crystal; space group; case; functional; workfunction [eV]
tetragonal PrCu₂Ge₂(112) surface; #139; -; DFT (r2SCAN); 4.2
tetragonal Cu₂As(111) surface; #129; -; DFT (r2SCAN); 4.9
orthorhombic TiNiSi; Pnma; (201) surface, no spin; DFT (r2SCAN); 4.2
hexagonal Y₂ReAl₃(10-10) surface; #194; -; r2SCAN+rVV10; 3.2
monoclinic Nb₂Cr₂C₃(101) surface; #12; -; r2SCAN+rVV10; 3.9
Mg3Ag2; I4/mmm; (110) surface; DFT (r2SCAN); 4.1
monoclinic Co₇Pt₃(510) surface; #12; -; r2SCAN+rVV10; 5.2
orthorhombic MgIrSi(201) surface; #62; -; DFT (r2SCAN); 4.1